First-principles data

Zr3TiAs4 in P3m1, (11-20) surface, 7.5 Å film / DFT-LDA (remark: doubtful: it includes the strain energy of another functional's geometry) / surface energy σ 1.7 J m-2
monoclinic Ti2TaNb8 in C2/m, monoclinic, (110)-oriented surface, film thickness 8.6 Å / HISS (remark: doubtful: it includes the strain energy of another functional's geometry) / surface energy σ 2.5 J m-2
tetragonal LaTiPt2Zn in I-4m2, tetragonal, (100)-oriented surface, film thickness 6.0 Å / MACE-MPA-0 (machine-learned potential) / surface energy σ 1.2 J m-2
Ca3Sn in P63/mmc, (0001) surface, 11.1 Å film / r2SCAN meta-GGA / surface energy σ 0.7 J m-2
SrNi2Sb2 in P4/nmm, (100) surface, 8.9 Å film / r2SCAN meta-GGA / surface energy σ 0.7 J m-2
BaPdCuGa in R3m, (11-20) surface, 4.4 Å film / WC (remark: doubtful: it includes the strain energy of another functional's geometry) / surface energy σ 0.9 J m-2
tetragonal Pd4As in P-421c, tetragonal, (001)-oriented surface, film thickness 11.3 Å / r2SCAN+SOC (remark: doubtful: it includes the strain energy of another functional's geometry) / surface energy σ 1.5 J m-2
Au3InGaSb in P21/m, (100) surface, 7.7 Å film / DFT-LDA (remark: doubtful: it includes the strain energy of another functional's geometry) / surface energy σ 0.9 J m-2